Calculated properties

- monoclinic AgInZrSe3 (P2_1/m, #11): r2SCAN+rVV10 formation energy from the elements -0.90 eV per atom
- Li2PtS2 (Cmc21): DFT (r2SCAN) formation energy from the elements -1.05 eV per atom
- rhombohedral Ti2In2N (R-3m, #166): DFT-PBEsol formation energy from the elements -0.93 eV per atom
- tetragonal HfZrCB (P4/mmm, #123): DFT-PBEsol formation energy from the elements -0.67 eV per atom